Task: estimate the r²SCAN result for LiNiGa (space group P6_3/mmc).
Answer: resistivity times mean free path along worst axis 8.56 ×10⁻¹⁶ Ω m²

Q: What does r²SCAN give for TaNb6 (space group I4/mmm)?
A: The resistivity times mean free path along worst axis is 5.13 ×10⁻¹⁶ Ω m².